Calculated properties

bare rutile TiO2(110), ordered monolayer of the phosphonic acid C7H9O3P (R-PO(OH)2 → RPO3H* + H*, R = benzyl, H* on a surface anion) | r2SCAN+rVV10 on rev-vdW-DF2 geometries (remark: this kind of calculation missed its lab check; sensitive to the slab's thickness; at one density or more, not every molecule is bonded to the surface; at one density or more, protons moved, so the layer isn't quite the equation's product) | packing density with the lowest energy per molecule (out of 2.61, 3.49 and 5.23): 2.61 molecules/nm²
gas-phase protolysis Ti(N(CH3)2)4 + (CH3)3CNH2 → Ti((CH3)3CNH)(N(CH3)2)3 + HN(CH3)2 | transition-state theory with Eckart tunneling on r2SCAN-D4//ωB97X-D3(BJ) (remark: the same calculation in ωB97M-V missed its lab check on rates) | log10 of the rate constant in cm³ molecule⁻¹ s⁻¹ (100 °C, high-pressure limit): -22.7 | log10 of the rate constant in cm³ molecule⁻¹ s⁻¹ (200 °C, high-pressure limit): -21.4 | log10 of the rate constant in cm³ molecule⁻¹ s⁻¹ (300 °C, high-pressure limit): -20.5 | log10 of the rate constant in cm³ molecule⁻¹ s⁻¹ (400 °C, high-pressure limit): -19.8
elementary step SiH4(ads) + Cl(ads) → SiH3(ads) + HCl(ads) on Si-terminated TaSi2(10-12) at a precoverage of 9.2 Cl nm⁻², A = 1.53 nm² | harmonic transition-state theory on rev-vdW-DF2 (remark: this method missed its lab check on clean surfaces' barriers; the surface itself rearranges; an adsorbed state may be short-lived; the layer rearranges into a higher form than its reference, and a lower one may exist; the layer has a lower arrangement that the search missed; the barrier may be too high, as the path starts above the reactants' lowest state; may include a further rebuilding of the surface; the layer is metastable; only an estimate, as no saddle converged) | log10 of the forward rate constant in s⁻¹ (200 °C, per site at unit coverages): -27.1 | log10 of the forward rate constant in s⁻¹ (300 °C, per site at unit coverages): -20.7 | log10 of the forward rate constant in s⁻¹ (400 °C, per site at unit coverages): -16.1
polar orthorhombic HfO2 (space group 29) with cation-site Sc at 6.25% and compensating O vacancies on 1.56% of the O sublattice, biaxially strained (-2%) (111) film, single Hf30Sc2O63 SQS, coherent polarization reversal through the tetragonal structure | r2SCAN+rVV10 (remark: the tetragonal structure is no minimum here, so the path may pass by others) | mean travel of the anions relative to the cations: 0.563 Å | effective charge of an anion over its travel: -1.95 e
gaseous Sc(iPr)Cl2, name: dichloro(isopropyl)scandium | ωB97M-V without VV10//ωB97X-D3(BJ) (remark: not checked against measurements) | mean static electronic polarizability: 14.9 Å³
4H-SiC, defect pair of a F atom occupying a C lattice site and a Sc atom occupying a Si lattice site, 4H polytype, 0 charge state, at the C site with 4 Si neighbors at 1.89 Å and the Si site with 4 C neighbors at 1.89–1.90 Å | r2SCAN (remark: such values missed their lab check; the frozen core may make Si's shifts 10 to 20% too large) | initial-state Si 2p binding-energy shift from the perfect crystal (one atom 2.5 Å from the defect's centre, the lower in value of 2 sorts there): 0.15 eV | initial-state Si 2p binding-energy shift from the perfect crystal (one atom 2.5 Å from the defect's centre, the higher in value of 2 sorts there): 0.79 eV | initial-state Si 2p binding-energy shift from the perfect crystal (one atom 2.6 Å from the defect's centre): 0.16 eV | initial-state Si 2p binding-energy shift from the perfect crystal (mean over 2 atoms 3.3 Å from the defect's centre): -0.11 eV | initial-state Si 2p binding-energy shift from the perfect crystal (one atom 3.5 Å from the defect's centre): -0.15 eV
single Na atom on suspended 1H-MoS2 monolayer with a nearest opposite-face pair of S vacancies at 6% biaxial tension | r2SCAN+rVV10 (remark: not checked against measurements; the highest hop lies on one face, not in the crossing) | barrier to pass through the sheet from where it lands: 1.05 eV
dissociation of adsorbed CH3N(CH)CH2 into adsorbed CH3NCH2 and CH on the Al-terminated NiAl(100) surface | optB88-vdW//rev-vdW-DF2 (remark: not checked against measurements) | reaction energy (each species adsorbed separately): -0.61 eV
adsorbate-free Ta(110), reaction OMe* → H2C=O* + H* (ligand's decomposition on a metal; following MeOH → OMe* + H), surface supercell of 1.23 nm² | r2SCAN+rVV10 | zero-point correction to the activation barrier: -0.18 eV | zero-point correction to the reaction energy: -0.17 eV
amorphous In-Ga-Zn oxide (In:Ga:Zn = 10:1:1), O atom (bonded to 4 In at 2.13 to 2.35 Å), defect-free, quenched sample 6 | HSE06 on r2SCAN geometries (remark: such values missed their lab check; a learned potential made the glass; the sign means little, as η is near 1) | quadrupole coupling C_Q of ¹⁷O: -3.72 MHz
bare W(110), band of the C-C stretch of CH bonded to two C and W (mixed with the bend of CH bonded to two C and W; the higher in wavenumber of 2 such; 2 modes per cell) at the reacting site after the step RuCp2 → Ru(C5H5)* + C5H5*, 1.1 nm² cell | rev-vdW-DF2 (remark: not checked against measurements; the product may have lower forms) | infrared intensity (per cell, field normal to the surface): 0.2 km/mol
amorphous 2:3:1 indium-gallium-zinc oxide, Ga atom (bonded to 5 O; to 6 O without the defect; 2.20 Å from the defect) at an O vacancy (charge 0; the missing O was bonded to 2 In and 2 Ga; nearest metals Ga at 1.6 Å, In at 2.0 Å, In at 2.2 Å, Ga at 2.2 Å and Zn at 3.5 Å) | LAK on r2SCAN geometries (remark: such values missed their lab check; a learned potential made the glass) | quadrupole coupling C_Q of ⁷¹Ga: 18.0 MHz
monoclinic ZrO2(-111) hydroxylated to 4.5 bridged OH groups/nm², N atom (bonded to 3 C, and to Zr of the surface) of intact adsorbed NEt3, adsorbed at an areal density of 0.75/nm² | r2SCAN on r2SCAN+rVV10 geometries | Bader charge of N (ground state): -1.14 e | Bader charge of N (with the core hole, counting its charge): -1.13 e | adsorbate's gain of Bader electrons with the core hole (which overstates the charge transfer): 0.13
zincite (ZnO), Tc atom occupying a Zn lattice site, charge +2, spin 1/2, about Cs symmetry, nucleus: O with 3 Zn at 2.02 Å and 1 Tc at 2.09 Å, 2.09 Å from the atom with the most spin | HSE06 (remark: the ground state is unsure; rough, as it's sensitive to the k-mesh) | principal ¹⁷O hyperfine value (smallest in size): 4.78 MHz | principal ¹⁷O hyperfine value (middle in size): 5.81 MHz | principal ¹⁷O hyperfine value (largest in size): -11.8 MHz | core-polarization part of the isotropic ¹⁷O hyperfine coupling: 2.96 MHz
amorphous Ga-Zn-O with Ga:Zn = 1:5, Zn atom (bonded to 4 O at 1.90 to 2.07 Å) (the lower in coupling of 2 such), defect-free, melt-quenched sample 5 | HSE06 on r2SCAN geometries (remark: such values missed their lab check; a learned potential made the glass) | quadrupole coupling C_Q of ⁶⁷Zn: 22.8 MHz
the gas-phase protolysis WOCl4 + CH3C(O)OH → WO(CH3C(O)O)Cl3 + HCl | CCSD(T)//ωB97X-D3(BJ) (remark: the same calculation in ωB97M-V missed its lab check on transition metals' reaction enthalpies) | reaction enthalpy at 298 K: -27.9 kJ/mol
inward diffusion of H at the Ru(10-11) surface, the most weakly bound atom of an adsorbed layer of 15.1 H atoms/nm² (10 per cell), with the others left on the surface, from its most stable site up to 2.15 Å deep to that 2.15 to 4.3 Å deep | rev-vdW-DF2 (remark: not checked against measurements; not the effective barrier, as the route passes a lower minimum that would trap the atom) | energy of the saddle point relative to the starting site (without zero-point energy): 0.50 eV
diamond cubic Si, defect pair of Sb at a substitutional site and Te at a substitutional site, charge 0, spin 1/2, about C3v symmetry, nucleus: Si with 4 Si at 2.35 to 2.36 Å, 3.87 Å from the atom with the most spin, mean of 3 alike | DD-PBE0 on HSE06 geometries (remark: the cell is far too small for this state; the isotropic part lacks core polarization) | isotropic ²⁹Si hyperfine coupling a: -7.48 MHz | axial ²⁹Si hyperfine coupling b (A∥ = a + 2b): -0.77 MHz
a 3-atom Ir cluster on bare monoclinic WO3(001), lowest form found, unreacted with the surface | rev-vdW-DF2 (remark: the same calculation in r2SCAN+rVV10 missed its lab check; an atom lies within the surface) | binding energy per atom against isolated adatoms (positive if bound): 0.71 eV | energy to detach one atom as an isolated adatom: 1.44 eV
aqueous-phase [MoO2(C6H4O2)(C6H5O2)(H2O)]−, octahedral, singlet, ligand bound by 3 phenolic O, protonated at phenolic O; ligand, in any protonation state: catecholate | B3LYP-D4/C-PCM with 12 explicit outer waters | mean bond length from Mo to the ligand's phenolic O: 2.008 Å | mean bond length from Mo to oxo: 1.728 Å | mean bond length from Mo to water: 2.389 Å | number of hydrogen bonds donated to the outer waters: 2 | number of hydrogen bonds accepted from the outer waters: 6
Y,Gd-codoped polar orthorhombic (Pca2_1) HfO2 with Y on 6.25% and Gd on 6.25% of the cation sites and compensating vacancies on 3.12% of the O sites, zero stress, one Hf28Y2Gd2O62 special quasirandom structure (SQS) | HSE06 on r2SCAN+rVV10 geometries (remark: not checked against measurements; 4f levels left out) | calculated band gap (counting any defect levels): 5.34 eV
Al_Si near the SiO2/Si(001) interface, d_int = 3.6 Å (in Si, from interface #1) | HISS (remark: one site in one model; the same calculation in HSE06 missed its lab check) | transition level above valence band of Si (0/-1): 0.17 eV
nitrided SiO2 on the 4H-SiC{0001} faces, O atom (bonded to 1 H at 0.97 Å and 2 Si at 1.77 to 1.80 Å; bonded to the added H; 0.9 Å into the amorphous SiO2 from the interface at the Si face (0001) of 4H-SiC) at interstitial H (charge +1; 1.4 Å into the amorphous SiO2 from the interface at the Si face (0001) of 4H-SiC) in a stack | HSE06 ΔSCF (remark: atoms' shifts narrowly missed their lab check; one small model of the interface) | core-level O 1s binding-energy shift (relative to the mean line inside the amorphous SiO2 without the defect): 2.79 eV
bare hexagonal La2O3(0001), surface O atom (bonded to 3 La, and to Si of the adsorbate; 0.6 Å above the adsorbate-free surface's top heavy atom) beside intact adsorbed SiMe2(NMe2)2, coverage 0.83 per nm² | PBEsol ΔSCF on r2SCAN+rVV10 geometries (remark: its lab check passed, but had no case like this; the substrate's O line converged slowly; a little less sure, as it converged slowly) | core-level O 1s binding-energy shift (relative to the substrate's own line): 1.19 eV
amorphous Ga-Zn oxide (Ga:Zn = 2:1), Zn atom (bonded to 4 O; 3.45 Å from the defect) at an O vacancy with one H 2.6 Å away (charge -1; as H on metal; the missing O was bonded to 3 Ga; the metals nearest to the vacant site are Ga at 1.4 Å, Ga at 1.6 Å, Ga at 2.2 Å, Ga at 3.4 Å and Zn at 3.4 Å) | r2SCAN (remark: not checked against measurements; a learned potential made the glass; metals trap two of the electrons; without the cell's charged background, about 0.2 eV higher per unit of positive charge; with the core hole its sign may differ) | initial-state Zn 1s binding-energy shift (relative to its element's mean in the defect-free film): -0.28 eV | initial-state Zn 1s binding-energy shift (relative to the same atom without the defect): -0.36 eV
amorphous 4:1:1 indium-gallium-zinc oxide, O atom (bonded to 3 In and 1 Zn at 2.05 to 2.32 Å), defect-free, melt-quenched sample 7 | r2SCAN (remark: such values missed their lab check; a learned potential made the glass) | quadrupole coupling C_Q of ¹⁷O: -1.56 MHz | field-gradient asymmetry η: 0.67
CoAl (space group Pm-3m), P migration by the interstitial mechanism | RPBE on rescaled r2SCAN geometries (remark: not checked against measurements; run without spin, though r2SCAN would give the crystal moments; the small cell strains the interstitial, raising its energy; the small cell strains the saddle, raising its energy) | migration barrier for diffusion in three dimensions (without zero-point energy): 0.23 eV | migration barrier for diffusion in three dimensions (with zero-point energy from r2SCAN): 0.21 eV
wurtzite GaN (space group P63mc), Ca on Ga's site next to interstitial H, charge +1, spin 1/2, about C1 symmetry, nucleus: Ga with 4 N at 1.91 to 1.98 Å, 1.98 Å from the atom with the most spin | r2SCAN on HSE06 geometries | quadrupole coupling eQVzz/h of ⁶⁹Ga: 18.9 MHz | net spin on the atom (in its Voronoi cell): -0.005 electrons
bare AlN(000-1)-2×2 surface with Al adatoms, reaction GeH4(g) → GeH3* + H* (dissociative adsorption; GeH3 goes to the Al adatom and H to the N rest atom) at an adatom and the nearest rest atom (bare Al and bare N), surface supercell of 1.00 nm² | r2SCAN+rVV10 (remark: this method missed its lab check on barriers; no saddle was found; the barrier from the intact adsorbed state is unknown) | activation barrier (from the start of the path): 0.00 eV
the reaction MoCp2Cl2* → MoCp2Cl* + Cl* on Mo(110) precovered with 11.4 O per nm², 1.75 nm² cell | harmonic transition-state theory on optB88-vdW//rev-vdW-DF2 (remark: the same calculation in rev-vdW-DF2 missed its lab check on clean surfaces' barriers; the layer has a lower arrangement that the search missed; the barrier may be far too high, as the path may not begin at the reactant's lowest pose; the layer rearranges into a higher form than its reference, and a lower one may exist; no saddle was found on the path; may be too fast, as any rise to the separated fragments isn't counted) | log10 of the forward rate constant in s⁻¹ (200 °C): 7.2 | log10 of the forward rate constant in s⁻¹ (300 °C): 8.4 | log10 of the forward rate constant in s⁻¹ (400 °C): 9.3
bare WC(0001), ending in W, ordered monolayer of the thiol C12H26S (R-SH → RS* + ½ H2, R = dodecyl), 3.9 molecules per nm², 2 per cell | optB88-vdW on rev-vdW-DF2 geometries (remark: not checked against measurements; noisy by about 0.05 eV) | work function of the uncoated surface: 5.10 eV
polar o-Hf0.5Zr0.5O2 co-doped on the cation sublattice with Ca (6.25%) and Ta (12.5%), zero stress, one Hf13Zr13Ta4Ca2O64 special quasirandom structure (SQS) | PBEsol (remark: not checked against measurements) | mean optical permittivity: 5.36